DFT results

Crystal & Space group & Functional & C$_{abs}$/V of a small sphere in water (400–700 nm) [μm²/μm³] & C$_{abs}$/V of a small sphere in water (700–1350 nm) [μm²/μm³] \\
\hline
strontium platinum zinc germanide (Sr$_2$Pt$_4$ZnGe$_3$) & P$\bar{4}$m2, no. 115 & r2SCAN & 25 & 6.7 \\
V$_4$WRh intermetallic & C2/m, no. 12 & r2SCAN & 9.6 & 3.1 \\
HfPtAl$_2$ intermetallic & Cmcm, no. 63 & r2SCAN & 15 & 4.4 \\
Co$_2$NiRh intermetallic & I$\bar{4}$m2, no. 119 & r2SCAN & 11 & 3.7 \\
PtInSi & P4/nmm & r2SCAN & 21 & 5.4 \\
Sr2Au3Al4Ge & P-4m2 & r2SCAN & 22 & 4.7 \\
Ba6Bi2NF & Fm-3m & r²SCAN+rVV10 & 8.6 & 19 \\
NbVMo intermetallic & I4mm, no. 107 & r2SCAN & 10 & 3.6 \\
P3 S1 Th4 & R$\bar{3}$m, no. 166 & r2SCAN & 25 & 11 \\
Nb$_{14}$IrPt intermetallic & Cmmm, no. 65 & r2SCAN & 13 & 3.0 \\
cerium protactinium oxide (Ce$_2$PaO$_6$) & Immm, no. 71 & r2SCAN & 0.27 & 0.89 \\
Sr3BO5 & I4/mcm & r2SCAN & 2.0 & 15 \\